Relaxed structures from a DFT study of these cases:
- an O vacancy with added Cl near the interface of Si4O5N2 on Si(001)
- an O vacancy near the interface of Si4O5N2 on Si(001)

They can include metastable forms and reference structures, such as a clean host or a free molecule. Learned potentials proposed many of the starting structures, and made any amorphous part.

A periodic cell (ClH6N22O53Si154, charge +1), relaxed in HSE06:
236
Lattice="11.5491 0 0 0 11.5491 0 -0.5436 -0.5228 28.8671" pbc="T T T"
O 10.907 7.309 0.184
O 3.297 11.329 0.345
O 0.384 11.359 0.323
Si 10.293 11.434 0.518
Si 9.291 3.853 0.598
O 5.152 6.04 0.613
Si 4.936 11.262 0.64
Si 2.194 3.569 0.654
Si 4.569 7.546 0.68
Si 5.188 3.304 0.833
Si 9.462 7.458 1.017
Si 2.268 7.587 1.038
Si 1.837 11.356 1.133
Si 9.558 1.798 1.833
O 5.549 8.082 1.863
Si 1.786 5.524 2.036
Si 9.544 9.59 1.972
Si 5.478 1.472 2.138
Si 5.462 5.249 2.054
Si 1.834 1.836 2.233
Si 9.362 5.528 2.248
Si 5.525 9.673 2.302
Si 1.808 9.426 2.388
Si 7.576 1.724 3.269
Si 11.353 1.865 3.42
Si 7.377 5.611 3.436
Si 11.395 5.56 3.434
Si 7.61 9.658 3.397
Si 3.638 5.564 3.516
Si 11.329 9.457 3.521
Si 3.691 1.73 3.632
Si 3.677 9.569 3.746
Si 7.49 3.649 4.739
Si 7.49 7.617 4.712
Si 7.577 -0.062 4.822
Si 11.348 7.498 4.815
Si 11.359 11.45 4.782
Si 3.694 3.688 4.918
Si 11.373 3.706 4.865
Si 3.689 7.516 4.878
Si 3.633 11.452 5.051
Si 9.401 7.529 6.136
Si 9.474 -0.108 6.189
Si 1.742 3.683 6.237
Si 5.638 3.669 6.216
Si 9.408 3.698 6.162
Si 1.728 7.533 6.187
Si 5.632 7.556 6.185
Si 5.65 11.422 6.214
Si 1.66 11.434 6.25
Si 5.644 5.624 7.547
Si 9.413 5.626 7.538
Si 1.704 9.474 7.529
Si 5.61 9.48 7.546
Si 9.441 9.475 7.503
Si 1.719 1.777 7.606
Si 5.619 1.759 7.583
Si 9.451 1.789 7.563
Si 1.74 5.627 7.575
Si 3.675 1.744 8.908
Si 7.53 1.745 8.924
Si 11.361 1.773 8.948
Si 3.695 5.629 8.908
Si 7.528 5.624 8.943
Si 11.349 5.627 8.919
Si 3.644 9.493 8.862
Si 7.534 9.483 8.897
Si 11.354 9.482 8.895
Si 3.683 3.668 10.242
Si 7.513 3.662 10.25
Si 3.658 7.594 10.242
Si -0.176 -0.166 10.3
Si 3.66 -0.173 10.273
Si 7.525 -0.169 10.303
Si -0.177 3.688 10.28
Si -0.177 7.583 10.261
Si 7.528 7.579 10.269
Si 5.571 -0.168 11.644
Si 1.772 3.644 11.614
Si 9.426 3.616 11.584
Si 5.596 3.662 11.606
Si 1.746 7.555 11.64
Si 9.46 7.604 11.614
Si 5.579 7.661 11.597
Si 1.764 -0.175 11.67
Si 9.454 -0.164 11.665
Si 9.454 5.589 12.787
Si 5.544 5.678 12.803
Si 1.752 5.573 12.934
Si 1.75 1.748 13.044
Si 5.571 1.743 13.004
Si 9.439 1.746 13.039
Si 1.803 9.459 13.06
Si 5.624 9.525 13.1
Si 9.445 9.492 13.062
Si 7.51 5.766 14.011
Si -0.243 5.38 14.177
Si 3.709 5.635 14.267
Si -0.182 1.679 14.415
Si 7.484 1.723 14.373
Si 3.68 1.778 14.418
Si -0.149 9.422 14.378
Si 3.713 9.477 14.503
Si 7.561 9.635 14.511
Si 7.341 3.863 15.272
Si -0.163 7.315 15.419
Si 7.548 7.54 15.552
Si 3.655 3.77 15.717
Si -0.177 -0.243 15.816
Si 3.723 -0.106 15.841
Si -0.288 3.583 15.794
Si 3.826 7.47 15.795
Si 7.623 0 16.058
Si 1.774 6.658 16.565
Si 9.07 3.87 16.747
Si 5.644 4.446 16.792
Si 9.486 7.069 16.766
Si 5.829 6.789 16.946
Si 1.713 4.231 16.999
Si 1.736 0.179 17.069
H 1.721 1.682 17.053
Si 5.581 -0.013 17.32
N 9.313 5.428 17.43
Si 9.684 -0.002 17.473
O 8.308 2.762 17.761
Cl 1.094 8.305 18.009
O 5.362 10.146 18.233
O 6.057 3.967 18.339
N 5.655 1.376 18.428
N 9.711 7.664 18.396
O 10.266 1.154 18.524
O 1.973 3.753 18.544
O 6.318 7.004 18.498
O 9.476 10.272 18.455
Si 6.916 2.613 18.601
Si 9.692 6.044 18.96
Si 1.859 0.038 19.435
Si 9.372 8.98 19.414
O 11.155 5.558 19.47
N 3.577 -0.039 19.627
O 3.432 8.729 19.639
Si 4.455 10.017 19.587
Si 4.558 1.386 19.799
Si 7.148 7.1 19.896
Si 10.863 1.389 20.034
N 1.045 1.563 19.976
Si 1.935 3.102 20.038
Si 1.863 8.547 19.958
N 7.801 8.707 20.037
O 7.428 2.332 20.097
N 8.494 5.963 20.145
N 1.252 10.124 20.271
N 3.492 2.579 20.574
O 1.384 7.171 20.697
O 10.401 9.093 20.726
O 7.567 -0.267 20.849
Si 0.441 5.757 20.845
O 5.424 9.766 20.846
O 10.578 0.068 20.908
O 10.151 2.563 20.897
H 6.134 6.873 20.927
O 1.343 4.372 20.963
Si 7.028 9.782 21.109
Si 7.061 1.227 21.246
N 5.381 1.226 21.342
Si -0.154 10.287 21.264
Si 9.018 5.694 21.759
N 10.759 5.934 22.049
H 2.916 0.567 22.08
Si 3.893 1.659 22.084
O 8.655 4.2 22.243
Si 9.269 2.713 22.281
O 8.002 1.71 22.461
O 8.083 6.739 22.559
O 7.32 9.3 22.632
O 0.403 10.453 22.773
Si 7.218 7.846 23.346
O 5.63 7.469 23.38
O 10.192 2.446 23.568
O 3.962 2.073 23.653
H 1.183 4.693 23.794
Si 10.961 6.204 23.753
O 10.817 7.782 24.109
Si 0.979 10.949 24.241
N 0.853 5.484 24.329
O 2.495 -0.014 24.359
H 7.084 4.393 24.36
O 9.63 5.579 24.449
O 3.224 8.117 24.354
O 0.063 0.617 24.748
Si 4.704 7.536 24.709
Si 3.58 1.07 24.924
N 7.824 7.773 24.941
Si 10.457 1.71 24.985
N 7.111 4.979 25.18
N 0.881 9.522 25.165
Si 8.378 6.115 25.335
O 4.895 0.278 25.431
O 4.609 6.049 25.379
Si 10.908 8.791 25.386
O 9.786 9.944 25.466
O 9.176 0.944 25.605
Si 2.198 8.529 25.564
N 5.371 8.636 25.848
O 10.917 2.852 26.01
Si 1.344 5.574 25.987
N 7.259 10.572 26.045
O 3.036 1.991 26.131
Si 7.05 8.853 26.062
Si 5.737 5.168 26.179
O 1.799 7.103 26.219
Si 8.885 11.043 26.267
O 2.476 4.499 26.405
Si 5.911 -0.067 26.669
O 2.96 9.395 26.677
N 5.099 3.701 26.807
O 10.884 7.947 26.754
Si 3.404 3.318 27.024
N 0.005 5.288 27.033
N 8.876 6.186 26.953
Si 4.45 9.114 27.202
O 6.457 1.316 27.306
Si -0.41 3.656 27.385
O 6.301 6.053 27.427
Si 10.46 6.541 27.45
O 7.452 8.399 27.572
O 9.216 -0.5 27.856
Si 6.074 2.772 27.939
N 5.091 10.553 27.901
Si 7.63 6.815 27.959
O 0.723 2.855 28.196
O 4.364 7.907 28.252
O 9.908 3.65 28.395
O 7.443 3.433 28.483
H 1.213 7.296 28.546
N 3.188 3.008 28.734

A periodic cell (ClH6N22O53Si154, net moment 1 μB), relaxed in HSE06:
236
Lattice="11.5491 0 0 0 11.5491 0 -0.5436 -0.5228 28.8671" pbc="T T T"
O 10.92 7.295 0.149
O 0.395 11.349 0.326
O 3.307 11.331 0.363
Si 10.303 11.417 0.515
Si 2.189 3.559 0.646
Si 9.3 3.829 0.591
O 5.145 6.025 0.624
Si 4.571 7.533 0.699
Si 4.946 11.253 0.654
Si 5.173 3.282 0.835
Si 9.486 7.444 1
Si 2.271 7.583 1.054
Si 1.845 11.352 1.144
Si 9.565 1.782 1.833
O 5.543 8.065 1.89
Si 1.794 5.514 2.039
Si 9.557 9.575 1.967
Si 5.463 5.227 2.057
Si 5.479 1.461 2.153
Si 1.837 1.834 2.239
Si 9.381 5.515 2.234
Si 5.531 9.661 2.314
Si 1.817 9.425 2.402
Si 7.583 1.72 3.272
Si 11.356 1.859 3.424
Si 7.39 5.6 3.425
Si 11.402 5.552 3.437
Si 7.621 9.649 3.397
Si 3.644 5.554 3.523
Si 11.335 9.454 3.526
Si 3.692 1.726 3.643
Si 3.685 9.57 3.761
Si 7.497 3.646 4.742
Si 7.497 7.607 4.707
Si 7.582 -0.067 4.824
Si 11.354 7.493 4.815
Si 11.363 11.448 4.789
Si 3.698 3.683 4.93
Si 11.376 3.701 4.87
Si 3.694 7.511 4.881
Si 3.637 11.453 5.067
Si 9.404 7.528 6.134
Si 9.477 -0.106 6.194
Si 1.743 3.681 6.244
Si 5.646 3.669 6.223
Si 9.412 3.697 6.169
Si 1.732 7.531 6.188
Si 5.639 7.554 6.185
Si 5.658 11.427 6.226
Si 1.661 -0.114 6.261
Si 9.416 5.629 7.538
Si 1.705 9.472 7.532
Si 5.615 9.48 7.549
Si 9.444 9.474 7.502
Si 1.72 1.78 7.618
Si 5.628 1.765 7.602
Si 9.454 1.79 7.572
Si 1.742 5.629 7.578
Si 5.647 5.626 7.552
Si 3.677 1.754 8.922
Si 7.542 1.754 8.947
Si 3.696 5.635 8.911
Si 7.532 5.631 8.945
Si 11.35 5.636 8.919
Si 3.645 9.495 8.863
Si 7.54 9.484 8.899
Si 11.354 9.483 8.896
Si 11.361 1.78 8.961
Si 3.657 7.598 10.246
Si -0.178 -0.166 10.303
Si 3.654 -0.172 10.276
Si 7.529 -0.173 10.313
Si -0.177 3.704 10.284
Si 3.682 3.683 10.256
Si 7.529 3.684 10.267
Si -0.176 7.588 10.266
Si 7.532 7.583 10.273
Si 5.565 -0.175 11.643
Si 1.762 3.674 11.625
Si 5.604 3.682 11.61
Si 9.442 3.658 11.611
Si 1.744 7.561 11.646
Si 9.463 7.609 11.621
Si 5.581 7.661 11.595
Si 1.756 -0.173 11.677
Si 9.459 -0.167 11.677
Si 9.493 5.627 12.844
Si 5.55 5.693 12.822
Si 5.566 1.748 12.98
Si 1.73 1.765 13.03
Si 9.441 1.763 13.023
Si 1.756 5.597 12.963
Si 1.795 9.46 13.071
Si 5.608 9.517 13.101
Si 9.451 9.484 13.079
Si 7.52 5.795 14.026
Si 7.482 1.732 14.342
Si -0.204 5.471 14.268
Si 3.71 5.667 14.281
Si -0.2 1.712 14.413
Si 3.669 1.804 14.377
Si -0.147 9.408 14.409
Si 3.7 9.454 14.516
Si 7.546 9.632 14.502
Si 7.323 3.865 15.243
Si -0.093 7.378 15.601
Si 7.53 7.561 15.584
Si 3.639 3.779 15.689
Si -0.206 -0.229 15.784
Si 3.699 -0.085 15.772
Si -0.284 3.612 15.803
Si 3.743 7.457 15.849
Si 7.617 0.009 16.019
Si 9.045 3.869 16.717
Si 5.626 4.444 16.764
Si 9.48 7.096 16.783
Si 1.756 6.697 16.864
Si 5.776 6.793 16.929
Si 1.717 0.187 16.999
H 1.697 1.686 16.988
Si 1.721 4.279 16.98
Si 5.558 0.018 17.228
N 9.22 5.441 17.385
Si 9.662 -0.046 17.458
O 8.284 2.762 17.739
O 5.34 10.143 18.07
O 6.034 3.956 18.312
N 5.626 1.362 18.387
N 9.771 7.612 18.438
O 9.46 10.214 18.426
O 10.214 1.116 18.509
O 1.995 3.684 18.491
O 6.243 6.966 18.498
Si 6.887 2.599 18.57
Si 9.621 5.976 18.934
O 3.255 8.77 19.201
Si 1.804 -0.019 19.339
O 10.999 5.299 19.435
Si 9.368 8.937 19.42
Si 4.376 9.964 19.372
N 3.533 -0.075 19.535
Si 4.518 1.334 19.754
N 1.013 1.519 19.918
Si 7.095 7.062 19.876
Si 10.836 1.363 20.007
Si 1.912 3.055 19.984
N 7.774 8.656 19.987
O 7.392 2.294 20.066
N 8.423 5.915 20.125
N 1.135 10.071 20.104
Si 1.998 8.548 20.245
O 1.201 7.092 20.26
N 3.46 2.527 20.547
O 5.348 9.66 20.63
Si 0.381 5.695 20.699
O 7.494 -0.327 20.802
O 10.32 9.091 20.774
O 10.54 0.059 20.901
O 10.126 2.541 20.871
O 1.322 4.339 20.895
H 6.095 6.863 20.93
Si 6.931 9.72 21.009
Si 7.023 1.177 21.202
Si -0.18 10.272 21.21
N 5.342 1.162 21.301
Si 8.997 5.663 21.725
Si 3.859 1.602 22.043
N 10.751 5.923 21.984
H 2.878 0.514 22.054
Cl 2.849 8.523 22.058
Si 9.243 2.674 22.249
O 8.646 4.171 22.238
O 7.975 1.664 22.412
O 8.063 6.701 22.552
O 7.168 9.238 22.552
O 0.411 10.444 22.72
Si 7.171 7.807 23.314
O 5.6 7.381 23.435
O 10.159 2.397 23.543
O 3.957 2.018 23.619
H 1.388 4.932 23.688
Si 10.966 6.21 23.686
O 10.787 7.793 24.039
Si 0.989 10.904 24.194
H 7.069 4.396 24.342
N 0.855 5.515 24.317
O 2.502 -0.057 24.359
O 9.652 5.582 24.425
O 3.238 8.031 24.529
O 0.064 0.57 24.712
Si 4.723 7.473 24.792
Si 3.583 1.037 24.904
N 7.815 7.765 24.909
Si 10.466 1.668 24.95
N 7.129 4.953 25.181
N 0.887 9.485 25.15
Si 8.389 6.107 25.301
Si 10.9 8.767 25.335
O 4.899 0.256 25.438
O 4.622 5.99 25.45
O 9.783 9.924 25.449
O 9.186 0.921 25.602
Si 2.176 8.499 25.66
N 5.385 8.612 25.886
O 10.945 2.803 25.98
Si 1.336 5.555 25.981
N 7.266 10.553 26.047
O 3.044 1.971 26.109
Si 7.064 8.834 26.055
Si 5.771 5.118 26.209
O 1.774 7.074 26.319
Si 8.894 11.022 26.26
O 2.472 4.473 26.388
Si 5.918 -0.088 26.672
O 10.873 7.908 26.696
N 5.11 3.657 26.817
O 2.944 9.383 26.756
N 8.876 6.162 26.925
Si 3.405 3.294 27.007
N -0.012 5.245 27.004
Si 4.455 9.101 27.23
O 6.474 1.287 27.318
Si -0.419 3.614 27.354
Si 10.459 6.512 27.414
O 6.323 6.006 27.46
O 7.483 8.374 27.559
N 5.102 10.542 27.917
O 9.23 11.023 27.85
Si 6.071 2.732 27.956
Si 7.651 6.79 27.95
O 0.707 2.835 28.2
O 9.88 3.599 28.343
O 4.393 7.891 28.278
O 7.425 3.408 28.516
H 1.208 7.296 28.568
N 3.181 2.989 28.722

A periodic cell (ClH6N22O53Si154, charge -1), relaxed in HSE06:
236
Lattice="11.5491 0 0 0 11.5491 0 -0.5436 -0.5228 28.8671" pbc="T T T"
O 10.913 7.239 0.127
O 0.392 11.329 0.344
O 3.301 11.289 0.372
Si 10.298 11.388 0.532
Si 9.312 3.8 0.56
O 5.15 5.994 0.641
Si 2.187 3.56 0.682
Si 4.559 7.495 0.705
Si 4.933 11.181 0.701
Si 5.171 3.271 0.862
Si 9.48 7.411 0.976
Si 2.262 7.565 1.065
Si 1.841 11.334 1.158
Si 9.564 1.768 1.831
O 5.539 8.039 1.886
Si 9.551 9.541 1.966
Si 5.468 5.213 2.084
Si 1.787 5.509 2.068
Si 5.474 1.433 2.156
Si 9.393 5.49 2.217
Si 1.838 1.82 2.252
Si 1.81 9.409 2.418
Si 5.512 9.619 2.357
Si 7.579 1.715 3.273
Si 11.351 1.857 3.428
Si 7.407 5.59 3.424
Si 7.618 9.634 3.406
Si 3.644 5.553 3.54
Si 11.393 5.552 3.451
Si 11.323 9.448 3.535
Si 3.694 1.719 3.652
Si 3.668 9.552 3.792
Si 7.497 3.643 4.747
Si 7.501 7.599 4.714
Si 7.581 -0.069 4.824
Si 11.344 7.495 4.83
Si 11.351 11.45 4.795
Si 3.695 3.679 4.939
Si 11.37 3.699 4.878
Si 3.685 7.501 4.909
Si 3.632 11.453 5.077
Si 5.657 -0.105 6.228
Si 9.468 -0.091 6.206
Si 5.644 3.683 6.228
Si 9.407 3.707 6.179
Si 1.72 7.539 6.205
Si 9.399 7.542 6.152
Si 5.641 7.563 6.192
Si 1.653 -0.099 6.267
Si 1.738 3.691 6.251
Si 9.411 5.643 7.548
Si 1.698 9.49 7.537
Si 5.612 9.5 7.546
Si 9.434 9.495 7.518
Si 1.713 1.796 7.627
Si 5.626 1.784 7.607
Si 9.444 1.808 7.588
Si 1.736 5.639 7.588
Si 5.645 5.641 7.559
Si 3.674 1.782 8.927
Si 3.692 5.662 8.916
Si 11.346 5.659 8.927
Si 3.643 9.526 8.859
Si 7.522 9.525 8.908
Si 11.35 9.514 8.904
Si 7.531 1.793 8.966
Si 11.355 1.808 8.971
Si 7.528 5.662 8.953
Si 3.653 7.634 10.241
Si -0.18 -0.133 10.315
Si 3.652 -0.142 10.278
Si 7.51 -0.131 10.329
Si -0.181 3.736 10.295
Si 3.682 3.714 10.261
Si 7.519 3.729 10.29
Si -0.177 7.619 10.266
Si 7.513 7.622 10.271
Si 1.765 3.716 11.629
Si 5.59 3.739 11.635
Si 9.44 3.712 11.626
Si 1.747 7.613 11.643
Si 5.566 7.7 11.602
Si 9.449 7.672 11.598
Si 1.761 -0.132 11.683
Si 5.547 -0.121 11.667
Si 9.449 -0.118 11.678
Si 9.469 5.709 12.826
Si 5.502 5.751 12.86
Si 1.747 1.811 13.033
Si 5.55 1.811 13.008
Si 9.436 1.811 13.027
Si 1.761 5.652 12.952
Si 1.8 9.507 13.081
Si 9.453 9.532 13.07
Si 5.604 9.555 13.105
Si 7.497 5.836 14.019
Si -0.215 5.599 14.216
Si 3.665 5.738 14.346
Si -0.187 1.78 14.394
Si 7.48 1.76 14.351
Si 3.657 1.906 14.423
Si -0.152 9.49 14.411
Si 3.707 9.502 14.527
Si 7.555 9.655 14.49
Si 7.282 3.904 15.228
Si -0.085 7.471 15.611
Si 7.504 7.588 15.583
Si 11.23 3.741 15.686
Si -0.158 -0.144 15.79
Si 3.761 -0.023 15.751
Si 3.558 3.879 15.795
Si 3.678 7.535 15.919
Si 7.654 0.009 16.009
Si 9.038 3.897 16.661
Si 9.473 7.108 16.743
Si 5.61 4.471 16.784
H 1.763 1.769 16.941
Si 5.749 6.83 16.942
Si 1.797 0.273 16.968
Si 1.551 4.505 16.988
Si 5.614 0 17.23
Si 1.669 7.057 17.154
N 9.243 5.453 17.356
Si 9.709 -0.022 17.467
O 8.335 2.74 17.657
O 5.335 10.116 18.03
O 6.123 3.951 18.274
N 5.734 1.307 18.37
O 1.352 3.725 18.382
N 9.817 7.616 18.379
O 9.53 10.204 18.392
Si 6.941 2.569 18.516
O 6.276 6.992 18.49
O 10.227 1.101 18.56
Si 9.662 5.992 18.902
Si 1.9 -0.038 19.289
O 3.394 8.659 19.282
O 11.04 5.373 19.433
Si 1.789 8.294 19.364
Si 9.445 8.924 19.381
Si 4.428 9.924 19.385
N 3.605 -0.12 19.597
Si 4.473 1.436 19.666
N 3.505 2.737 19.679
Si 1.914 3.052 19.764
N 1.072 1.444 19.914
Si 7.146 7.082 19.855
N 1.195 9.939 19.852
Si 10.916 1.273 20.045
O 7.493 2.301 20.006
N 7.864 8.66 19.955
N 8.464 5.929 20.092
O 1.316 7.069 20.416
O 5.461 9.538 20.557
Si 0.451 5.651 20.707
O 10.437 8.981 20.709
O 7.487 -0.315 20.79
O 1.373 4.295 20.837
O 10.669 -0.077 20.894
O 10.196 2.424 20.939
H 6.166 6.89 20.925
Si 7.012 9.706 20.983
Si 7.036 1.214 21.128
Si -0.005 10.13 21.084
N 5.353 1.336 21.221
Si 9.033 5.634 21.683
H 2.863 0.96 21.875
N 10.781 5.866 21.98
Si 9.242 2.643 22.243
O 8.659 4.14 22.159
Si 4.221 0.916 22.407
O 7.962 1.651 22.384
O 7.301 9.193 22.512
O 8.1 6.638 22.556
O 0.682 10.295 22.574
Cl 4.631 10.544 23.01
Si 7.215 7.774 23.279
O 5.628 7.391 23.382
O 10.067 2.447 23.612
H 1.392 4.876 23.663
Si 10.967 6.148 23.674
O 4.192 1.772 23.804
O 10.775 7.731 24.042
Si 0.974 10.844 24.104
H 7.052 4.364 24.309
N 0.86 5.452 24.301
O 9.66 5.521 24.43
O 3.219 8.015 24.378
O 2.379 0.015 24.476
O -0.108 0.43 24.475
Si 4.708 7.457 24.711
Si 10.438 1.602 24.924
N 7.816 7.724 24.894
Si 3.556 0.965 25.074
N 0.868 9.446 25.101
N 7.119 4.909 25.156
Si 8.385 6.061 25.275
Si 10.893 8.716 25.327
O 4.619 5.966 25.379
O 9.764 9.861 25.477
O 9.18 0.878 25.648
Si 2.185 8.469 25.561
O 4.762 0.143 25.745
N 5.367 8.553 25.864
O 11.055 2.652 25.986
Si 1.34 5.527 25.956
Si 7.047 8.786 26.036
N 7.247 10.513 26.085
O 2.981 1.983 26.185
Si 5.754 5.091 26.169
O 1.785 7.053 26.249
Si 8.883 10.97 26.281
O 2.49 4.489 26.427
O 10.883 7.855 26.691
O 2.957 9.339 26.677
Si 5.926 -0.163 26.81
N 5.107 3.63 26.822
N 8.864 6.115 26.907
Si 3.4 3.299 27.048
N -0.02 5.19 26.968
Si 4.443 9.034 27.217
Si -0.402 3.547 27.321
O 6.48 1.231 27.428
O 6.302 5.975 27.427
Si 10.451 6.456 27.389
O 7.466 8.324 27.542
Si 7.637 6.744 27.925
O 9.221 10.971 27.872
Si 6.062 2.715 27.977
N 5.138 10.406 28.013
O 0.703 2.832 28.245
O 9.851 3.515 28.258
O 4.33 7.814 28.252
O 7.407 3.411 28.537
H 1.206 7.272 28.573
N 3.179 3.005 28.764

A periodic cell (ClH6N22O53Si154, charge -1), relaxed in HSE06:
236
Lattice="11.5491 0 0 0 11.5491 0 -0.5436 -0.5228 28.8671" pbc="T T T"
O 10.914 7.293 0.147
O 0.391 11.348 0.326
O 3.302 11.328 0.362
Si 10.298 11.416 0.516
Si 2.185 3.558 0.649
Si 9.296 3.826 0.589
O 5.138 6.024 0.623
Si 4.566 7.533 0.697
Si 4.941 11.251 0.652
Si 5.167 3.281 0.835
Si 9.481 7.443 1.001
Si 2.267 7.581 1.057
Si 1.84 11.35 1.145
Si 9.562 1.781 1.835
O 5.544 8.065 1.883
Si 1.793 5.512 2.044
Si 9.555 9.573 1.971
Si 5.458 5.226 2.058
Si 5.476 1.46 2.151
Si 1.834 1.832 2.241
Si 9.379 5.513 2.233
Si 5.529 9.66 2.313
Si 1.814 9.423 2.404
Si 7.579 1.718 3.275
Si 11.354 1.857 3.427
Si 11.399 5.549 3.44
Si 7.388 5.596 3.425
Si 7.618 9.647 3.4
Si 3.643 5.552 3.527
Si 11.333 9.452 3.53
Si 3.69 1.723 3.645
Si 3.684 9.567 3.761
Si 7.496 3.644 4.746
Si 7.495 7.604 4.711
Si 7.581 -0.07 4.827
Si 11.352 7.491 4.82
Si 11.362 11.445 4.793
Si 3.697 3.679 4.934
Si 11.374 3.698 4.874
Si 3.694 7.509 4.886
Si 3.636 11.449 5.068
Si 9.404 7.525 6.14
Si 9.477 -0.11 6.198
Si 1.742 3.678 6.249
Si 5.645 3.665 6.229
Si 9.411 3.694 6.174
Si 1.731 7.529 6.193
Si 5.639 7.551 6.191
Si 5.656 11.424 6.23
Si 1.661 11.432 6.265
Si 9.416 5.626 7.545
Si 1.706 9.47 7.539
Si 9.445 9.473 7.509
Si 1.72 1.777 7.623
Si 5.628 1.76 7.607
Si 9.455 1.785 7.577
Si 1.743 5.626 7.584
Si 5.648 5.624 7.558
Si 5.616 9.478 7.556
Si 3.677 1.751 8.929
Si 3.696 5.633 8.919
Si 11.352 5.634 8.927
Si 3.646 9.493 8.872
Si 7.54 9.483 8.907
Si 11.355 9.481 8.905
Si 7.542 1.745 8.951
Si 11.362 1.777 8.967
Si 7.533 5.627 8.952
Si -0.175 -0.167 10.313
Si 3.654 -0.174 10.287
Si 7.53 -0.177 10.326
Si -0.174 3.702 10.291
Si 3.683 3.68 10.263
Si 7.53 3.674 10.268
Si -0.172 7.587 10.275
Si 3.658 7.596 10.256
Si 7.534 7.582 10.279
Si 1.765 3.676 11.635
Si 5.609 3.68 11.612
Si 9.441 3.657 11.612
Si 9.463 7.606 11.627
Si 5.584 7.656 11.603
Si 1.758 -0.177 11.692
Si 5.564 -0.178 11.658
Si 9.463 -0.171 11.691
Si 1.747 7.559 11.659
Si 9.498 5.622 12.847
Si 5.546 5.686 12.826
Si 1.736 1.765 13.041
Si 5.562 1.751 12.991
Si 9.45 1.766 13.031
Si 1.759 5.594 12.977
Si 1.797 9.457 13.089
Si 5.601 9.511 13.115
Si 9.463 9.477 13.093
Si 7.521 5.798 14.022
Si 7.486 1.742 14.342
Si -0.207 5.486 14.274
Si 3.717 5.678 14.291
Si -0.192 1.728 14.428
Si 3.67 1.823 14.399
Si -0.143 9.37 14.435
Si 3.701 9.422 14.539
Si 7.55 9.622 14.504
Si 7.327 3.874 15.249
Si -0.012 7.344 15.645
Si 7.533 7.553 15.594
Si 3.615 3.805 15.712
Si -0.195 -0.235 15.776
Si 3.707 -0.091 15.766
Si -0.251 3.638 15.816
Si 3.652 7.423 15.881
Si 7.624 0.011 16.011
Si 9.066 3.873 16.705
Si 5.621 4.461 16.758
Si 9.515 7.098 16.761
Si 5.742 6.816 16.914
Si 1.728 0.194 16.989
H 1.708 1.692 16.986
Si 1.724 4.432 17.012
Si 5.567 0.029 17.225
Si 1.724 6.876 17.187
Si 9.674 -0.043 17.449
N 9.233 5.443 17.379
O 8.295 2.769 17.733
O 5.373 10.166 18.09
O 6.045 3.974 18.309
N 5.633 1.38 18.38
N 9.766 7.615 18.43
O 9.464 10.221 18.422
O 10.217 1.118 18.507
O 1.988 3.694 18.484
O 6.237 6.981 18.486
Si 6.896 2.616 18.56
Si 9.622 5.983 18.925
O 3.307 8.78 19.214
Si 1.813 -0.022 19.323
Si 9.375 8.938 19.407
Si 4.401 9.983 19.386
N 3.543 -0.062 19.533
O 10.989 5.304 19.454
Si 4.522 1.351 19.741
N 1.02 1.516 19.912
Si 7.092 7.074 19.856
Si 10.846 1.359 20
Si 1.909 3.062 19.967
N 7.782 8.664 19.985
O 7.399 2.303 20.06
N 8.417 5.923 20.118
N 1.144 10.062 20.079
Si 2.008 8.525 20.198
O 1.199 7.083 20.383
N 3.46 2.537 20.541
O 5.369 9.69 20.65
Si 0.375 5.684 20.719
O 7.514 -0.317 20.81
O 10.325 9.088 20.766
O 10.555 0.054 20.896
O 10.131 2.531 20.873
O 1.309 4.322 20.907
H 6.101 6.881 20.922
Si 6.951 9.729 21.01
Si 7.026 1.186 21.192
Si -0.164 10.262 21.187
N 5.347 1.175 21.293
Si 8.985 5.657 21.713
H 2.881 0.517 22.048
Si 3.859 1.608 22.028
N 10.732 5.904 21.997
Cl 2.875 8.584 22.028
Si 9.241 2.672 22.241
O 8.635 4.165 22.231
O 7.971 1.667 22.413
O 8.059 6.684 22.567
O 7.188 9.238 22.555
O 0.416 10.435 22.707
Si 7.173 7.805 23.308
O 5.599 7.386 23.432
O 10.15 2.4 23.546
O 3.954 2.018 23.612
H 1.429 5.009 23.669
Si 10.95 6.2 23.687
O 10.766 7.786 24.038
Si 0.985 10.896 24.176
H 7.062 4.398 24.342
N 0.843 5.511 24.321
O 2.495 -0.059 24.359
O 9.652 5.571 24.451
O 3.228 8.023 24.522
O 0.055 0.558 24.699
Si 4.716 7.474 24.782
Si 3.577 1.038 24.892
Si 10.463 1.663 24.942
N 7.808 7.762 24.911
N 0.879 9.478 25.142
N 7.123 4.949 25.185
Si 8.381 6.106 25.303
Si 10.892 8.762 25.328
O 4.892 0.257 25.435
O 4.618 5.991 25.446
O 9.776 9.919 25.453
O 9.185 0.918 25.605
Si 2.167 8.494 25.652
N 5.375 8.613 25.881
O 10.951 2.789 25.981
Si 1.328 5.554 25.98
N 7.26 10.553 26.047
O 3.041 1.971 26.103
Si 7.056 8.833 26.052
Si 5.764 5.119 26.209
O 1.771 7.071 26.323
Si 8.889 11.02 26.26
O 2.465 4.474 26.392
Si 5.91 -0.089 26.667
O 10.867 7.904 26.693
O 2.935 9.382 26.747
N 5.103 3.658 26.817
N 8.865 6.163 26.93
Si 3.399 3.292 27.005
N -0.021 5.242 27.001
Si 4.445 9.101 27.224
O 6.466 1.286 27.317
Si -0.424 3.609 27.349
Si 10.451 6.51 27.412
O 6.313 6.006 27.462
O 7.469 8.375 27.56
N 5.093 10.541 27.912
O 9.224 11.021 27.852
Si 6.063 2.732 27.955
Si 7.641 6.793 27.952
O 0.7 2.837 28.205
O 9.87 3.59 28.333
O 4.382 7.892 28.274
O 7.417 3.405 28.518
H 1.203 7.291 28.571
N 3.175 2.986 28.72
